According to AM05, YMnFeAl2C [Pmmm] (remark: doubtful: it includes the strain energy of another functional's geometry) has a mixing energy relative to YMn2Al2C and YFe2Al2C in the P4/mmm structure of 8.267 meV atom⁻¹.